First-principles data

NiAs-type nickel bismuthide, neutral bismuth-on-nickel antisite, 32-atom cell / PBEsol / DOS within ~0.4 eV of E_F 0.582 states/eV per atom
HfZrCSe [R3m], P substituting for Se, under -2.4% of biaxial strain in the (0001) plane, 14.3% P / PBE / DOS within ~0.4 eV of E_F 0.283 states/eV per atom
trigonal Pt3Ni5Si4 [P3m1], bismuth on the silicon site (next to 8 Ni and 3 Pt), 25% Bi / r²SCAN / DOS within ~0.4 eV of E_F 0.423 states/eV per atom
cubic cobalt aluminide (CoAl) [P2_13] / PBE / DOS within ~0.4 eV of E_F 0.924 states/eV per atom
tetragonal Zr4Ti4N5 [P-4m2], lead on the titanium site (site 1 of 2), 1 in 8 / r²SCAN / DOS within ~0.4 eV of E_F 0.523 states/eV per atom
rhombohedral Ag3Co3Sn2 [R-3m] / r²SCAN / DOS within ~0.4 eV of E_F 0.586 states/eV per atom / spin polarisation near the Fermi level -47.52 % / maximum atom-resolved spin moment 1.902 μB
Ga3SbS4 [I4/mmm], neutral S vacancy (next to 5 Ga and 1 Sb), 32-atom cell / rSCAN / DOS within ~0.4 eV of E_F 0.225 states/eV per atom
rhombohedral Au4SnBi [R3], lead on the bismuth site, 1 in 4 / PBE / DOS within ~0.4 eV of E_F 0.345 states/eV per atom
Nb [Im-3m], Mn substituting for Nb, 12.5% Mn / LAK / DOS within ~0.4 eV of E_F 1.218 states/eV per atom
MoReS2Te2 [Imm2], Cl substituting for S (next to 2 Mo and 1 Re), 1 in 8 / PBE (remark: doubtful) / DOS within ~0.4 eV of E_F 0.345 states/eV per atom
PdSe2 [Pa-3], Ag substituting for Pd, 1 in 8 / PBE / DOS within ~0.4 eV of E_F 0.546 states/eV per atom
monoclinic TiTaSi4 [C2], molybdenum on the titanium site, 1 in 5 / PBE / DOS within ~0.4 eV of E_F 0.415 states/eV per atom